DFT results

amorphous HfO2 surface with OH at an areal density of 6.7 nm⁻², surface Hf atom (bonded to 6 O, and to O of the adsorbate; 3.2 Å below the adsorbate-free surface's top heavy atom) beside reacted MeSO3H (split into CH3O3S (on Hf) and H (on O)), 0.84 nm⁻² coverage by PBEsol ΔSCF on r2SCAN+rVV10 geometries (remark: its lab check passed, but had no case like this; one small patch, and a learned potential made the glass; other products may be lower; less sure for a transition metal in a compound) -> Hf 4f7/2 binding energy shift relative to the substrate peak 0.31 eV